At the rSCAN level, orthorhombic Na2RbH3 [Immm] (+1.5% uniaxial strain along [001]) shows a volume of 18 Å³ per atom.
At the DFT-r2SCAN level, Ca3SeC3 [P-6m2] (-0.75% uniaxial strain along [0001]) shows a volume of 19 Å³ per atom.
At the MACE-MPA-0 (machine-learned potential) level, hexagonal Zn4CuHf [P6/mmm] shows a lowest optical phonon at the zone centre (negative if imaginary) of 61.87 cm⁻¹.
At the DFT (LDA) level, RbK2InCl4 [P2/m] (-0.75% biaxial strain in the (001) plane) shows an energy relative to the unstrained cell of 0.250 meV/atom and a mean in-plane stress, positive in tension of -0.181 GPa.